(111)-oriented TiSi<sub>2</sub> surface (Fddd), outer planes as cut: Si/Si/Si/Ti at depths of 0.0/0.3/1.2/1.5 Å, axes: 4.8 × 8.3 × 8.5 Å / optB88-vdW//rev-vdW-DF2 (remark: not checked against measurements) / work function 5.10 eV [experiment: TiSi2 (Fddd): work function = 4.1 eV]
amorphous mixed oxide of indium, gallium and zinc in the atomic proportions 2:1:1, In atom (with a share of the trapped electrons; neighbours O at 2.12, 2.20, 2.27, 2.31 and 2.48 Å; nearest metal In at 2.91 Å; 4.33 Å from the defect) at interstitial H (charge -1; as a hydroxyl; nearest metals Zn at 2.1 Å, Zn at 2.3 Å, Ga at 2.3 Å, In at 2.7 Å and In at 3.0 Å) / r2SCAN meta-GGA (remark: such values missed their lab check, which had only other elements; a learned potential made the glass; it may ionize in a larger cell; metals trap two of the electrons, and in HSE06 such forms are almost never as stable as charge +1) / quadrupole coupling C_Q of ¹¹⁵In -193 MHz / field-gradient asymmetry η 0.34
β-Si<sub>3</sub>N<sub>4</sub>, interstitial H atom, in its lowest form at each charge / HSE06 hybrid DFT (remark: not checked against measurements) / change in formation energy at a hydrostatic volume change of -1.5% (charge +1, Fermi level at the valence band top) 49 meV / change in formation energy at a hydrostatic volume change of +1.5% (charge +1, Fermi level at the valence band top) -50 meV / change in formation energy at -2% biaxial strain in the (001) plane (charge +1, Fermi level at the valence band top) 136 meV / change in formation energy at +2% biaxial strain in the (001) plane (charge +1, Fermi level at the valence band top) -158 meV / change in formation energy at -1% strain under uniaxial stress along [100] in the most favourable orientation (charge +1, Fermi level at the valence band top) 23 meV / change in formation energy at +1% strain under uniaxial stress along [100] in the most favourable orientation (charge +1, Fermi level at the valence band top) -20 meV
amorphous Al2O3 with 7.2 OH per nm², surface O atom (bonded to 3 Al; 3.8 Å below the adsorbate-free surface's top heavy atom) beside reacted ZnEt2 (split into C2H5Zn (on O) and C2H5 (on Al)), coverage 0.45 per nm² / HSE06 ΔSCF on r2SCAN+rVV10 geometries (remark: its lab check passed, but had no case like this; one small patch, and a learned potential made the glass; the surface is metastable, as it has a lower form; other products may be lower) / core-level O 1s binding energy (from the vacuum level of the adsorbate-free surface, calibrated to one measured line) 535.72 eV / core-level O 1s binding-energy shift (relative to the substrate's own line) -0.27 eV
Cu<sub>2</sub>O (Pn-3m), C atom occupying an O lattice site / DD-RSH-CAM (remark: this charge state isn't settled) / distance from the C atom to its nearest neighbour, O (charge +1) 1.25 Å / displacement of the C atom from the lattice site (charge +1) 0.32 Å / distance from the C atom to its nearest neighbour, Cu (charge 0) 1.82 Å / displacement of the C atom from the lattice site (charge 0) 0.33 Å / distance from the C atom to its nearest neighbour, Cu (charge -1) 1.85 Å / displacement of the C atom from the lattice site (charge -1) 0.62 Å
amorphous mixed oxide of indium, gallium and zinc in the atomic proportions 4:2:3, Ga atom (bonded to 5 O; 3.92 Å from the defect) at an O vacancy holding two H (charge +2; as one H on metal and a hydroxyl; the missing O was bonded to 4 In; nearest metals In at 2.1 Å, In at 2.3 Å, In at 2.6 Å, In at 2.6 Å and In at 3.3 Å) / r2SCAN meta-GGA (remark: not checked against measurements; a learned potential made the glass; without the cell's charged background, about 0.2 eV higher per unit of positive charge; with the core hole its sign may differ) / initial-state Ga 1s binding-energy shift (relative to its element's mean in the defect-free film) -0.06 eV / initial-state Ga 1s binding-energy shift (relative to the same atom without the defect) 0.10 eV
(2×1)-reconstructed Si(100) surface with each dimer atom capped by a single H, ordered monolayer of the alkene C6H12 (Si-H* + R-CH=CH2 → Si-CH2CH2R*, R = butyl), 3.38 molecules per nm², 2 per cell / rev-vdW-DF2 / number of gauche bonds in the tails 0 per cell / mean number of bonds to the surface 1 per molecule / mean bond length from the molecule's C to the surface's Si 1.91 Å
self-trapped holes (a peroxide at charge +2) in amorphous In-Ga oxide (In:Ga = 3:1), on atoms within a few Å of an O site at the top of the valence band, originally bonded to Ga at 1.81 Å, In at 2.08 Å, In at 2.09 Å, Fermi level at the conduction band minimum, against the perfect film / HSE06 hybrid DFT (remark: a learned potential made the glass; not checked against measurements, and a related check on crystals missed; one site in one model) / formation energy (charge +2) 2.58 eV